crystal	system	method	remark	result
gas-phase ion-pair formation e⁻ + tBu-dad → (CH3)3CNCHCHNC(CH2)(CH3)2⁺ (rearranged) + H⁻ + e⁻	parent molecule: 1,4-di-tert-butyl-1,4-diazabutadiene	PBE0-D3(BJ)//ωB97X-D3(BJ)	not checked against measurements	reaction threshold energy from thermochemistry at 0 K 8.10 eV
interstitial H near the interface of HfO2/SiO2 on Si(110)	1.7 Å into the amorphous SiO2 from interface 4, the lower (110) face of Si against SiO2, bonded to 1 O at charge +1, bonded to 2 Hf at charge -1	HSE06	one site in one model; shallow levels aren't counted; its depth differs with its charge	q(EF = E_VBM), Si 1 e; equilibrium charge state at EF = EC in Si -1 e
bilayer of H-WSTe (Te-W-S from the bottom) on MoSe2 midway between AbA BaB and AbA CbC stacking	sites labeled bottom to top, uppercase for anions and lowercase for cations, strained to the same lattice parameter	r²SCAN+rVV10	not checked against measurements	total energy minus that of the AbA BaB stacking sequence 29.35 meV per unit cell; interlayer distance between facing atomic planes 3.599 Å; potential step ΔV (upper minus lower vacuum) -1326.0 mV
amorphous InGaZnO4 (cooled at 270 K/ps)	In atom (bonded to 6 O at 2.09 to 2.59 Å), defect-free, quenched sample 2	LAK on r²SCAN geometries	such values missed their lab check, which had only other elements; a learned potential made the glass; the sign means little, as η is near 1	¹¹⁵In quadrupolar coupling constant C_Q -237 MHz
H2 adsorbed on Ru(0001) precovered with 13.8 H per nm²	1.02 nm² cell	rev-vdW-DF2	-	net Bader charge of the adsorbate -0.04 e; Δφ on adsorption -0.19 eV; highest-frequency harmonic mode of the adsorbate 2120 1/cm
Cl-covered Nb(110) (4.9 Cl atoms per nm² on the terrace)	etch step *NbO + *Cl → NbOCl(g) (the Nb is an adatom, and takes Cl from the terrace), 1.23 nm² supercell	r²SCAN+rVV10	not checked against measurements	ΔE_rxn (to adsorbed products) -0.14 eV
HI(ads) on the mixed Ni–Si termination of NiSi(010) (unit cell edges b < a < c)	-	detailed balance with unit sticking on r²SCAN+rVV10//rev-vdW-DF2	the same calculation in rev-vdW-DF2 missed its lab check on binding energies	log₁₀ of the desorption rate coefficient in s⁻¹ at 200 °C 10.1; log₁₀ of the desorption rate coefficient in s⁻¹ at 300 °C 10.9; log₁₀ of the desorption rate coefficient in s⁻¹ at 400 °C 11.4
pair of neutral P and Zr atoms in vacuum	lowest state found, E(AB) − E(A) − E(B)	scalar-relativistic PBE0	not checked against measurements	E_int at R = 0.5 Å 1162.9 eV; E_int at R = 0.6 Å 657.5 eV; E_int at R = 0.7 Å 406.1 eV; E_int at R = 0.8 Å 265.2 eV; E_int at R = 0.9 Å 174.1 eV; E_int at R = 1 Å 113.1 eV
gas-phase dissociative ionization e⁻ + Fe(CO)4(NCMe) → Fe(CO)3(NCMe)⁺ + CO + 2 e⁻	NCMe: acetonitrile	PBE0-D3(BJ)//ωB97X-D3(BJ)	not checked against measurements; the double hybrid and the other functionals disagree; a ground state's spin is unsure	reaction threshold energy from thermochemistry at 0 K 7.40 eV
interstitial H in amorphous In-Ga-Zn oxide (In:Ga:Zn = 2:1:3)	mean over sites	HSE06 (relaxed in HSE06)	a learned potential made the glass; not checked against measurements; in r2SCAN it would probably ionise first at some sites	lowest elementary-step migration energy of metal-bound H to another metal, charge -1 0.79 eV
aluminum nitride (AlN)	Ti–H defect pair (Ti_Al–H_i), charge 0, Cs symmetry, atom: the defect's H, with 1 Ti and 2 Al as neighbours	r²SCAN	-	on-site IFC along the stiffest principal axis (rest of the lattice fixed) 12.2 eV/Å²; intermediate principal value of the onsite force-constant tensor Φii (all other atoms clamped) 7.64 eV/Å²; on-site force constant along the softest direction (all other atoms fixed) 5.63 eV/Å²; H − D isotopic difference in harmonic zero-point vibrational energy (ZPVE) 81 meV
otherwise H-terminated Si(111)	reaction Si2H6(g) → SiH3* + SiH3* (dissociative adsorption) at two neighbouring top atoms (bare Si and bare Si), 1.15 nm² supercell	rev-vdW-DF2//r²SCAN+rVV10	r2SCAN+rVV10 missed its lab check on barriers	forward reaction barrier from the adsorbed state 0.55 eV; transition state energy with respect to the isolated reactants 0.19 eV; reverse barrier 3.02 eV; max(Ej − Ei) over all states i and later states j of the reaction path 0.55 eV
amorphous In-Ga-Zn oxide (In:Ga:Zn = 1:2:1)	O atom (bonded to 1 In and 3 Zn; 3.43 Å from the defect) at an O vacancy (charge +2; the missing O was bonded to 2 Ga and 1 Zn; nearest metals Zn at 2.2 Å, Ga at 2.3 Å, Ga at 2.3 Å, Ga at 3.0 Å and Ga at 3.2 Å)	r²SCAN	not checked against measurements; a learned potential made the glass; without the cell's charged background, about 0.2 eV higher per unit of positive charge; with the core hole its sign may differ	initial-state chemical shift of the O 1s binding energy from its mean in the defect-free film 0.19 eV; initial-state ΔBE(O 1s) vs. the same atom without the defect 0.30 eV
non-crystalline In–Ga–Zn oxide with [In]:[Ga]:[Zn] = 1:1:2	O atom (of a hydroxyl; neighbours Ga at 2.07 Å (which has 5 O), In at 2.21 Å (6 O), In at 2.46 Å (5 O); H at 0.986 Å; 0.99 Å from the defect) at interstitial H (charge -1; as a hydroxyl; nearest metals Ga at 2.5 Å, In at 2.7 Å, Ga at 2.8 Å, In at 3.0 Å and Zn at 3.1 Å)	r²SCAN	not checked against measurements; a learned potential made the glass; the structure isn't a minimum in HSE06; metals trap two of the electrons, and in HSE06 such forms are almost never as stable as charge +1; includes a lasting rearrangement of the glass; without the cell's charged background, about 0.2 eV higher per unit of positive charge; with the core hole its sign may differ	initial-state chemical shift of the O 1s binding energy from its mean in the defect-free film 0.81 eV; initial-state ΔBE(O 1s) vs. the same atom without the defect 1.15 eV
surface reaction CH3N(CH2)CCHN(CH2)CH2* → CH3N(CH)CCHN(CH2)CH2* + H* on the Ni-terminated δ-Ni2Si(100) surface (axes b < a < c)	-	RPBE//rev-vdW-DF2	-	transition-state energy relative to the adsorbed reactant 0.56 eV
β-ZrF4(100) with one added ZrF4 unit	reaction Zr* + 4 F* + 2 HNMe2(g) → ZrF2(NMe2)2(g) + 2 HF(g) at the added Zr atom (originally bonded to 6 F), 1.54 nm² cell	HSE06-D3(BJ)//r²SCAN+rVV10	r2SCAN+rVV10 missed its lab check on which materials etch	energy of the overall reaction per atom removed 3.82 eV